Computed values

| compound | symmetry | system | theory | calculated band gap Eg [eV] |
|---|---|---|---|---|
| monoclinic Sc₂Pd₃Au₄ | No. 12 | (001) surface plane, 8.0 Å thick layer | PBEsol | 0.00 |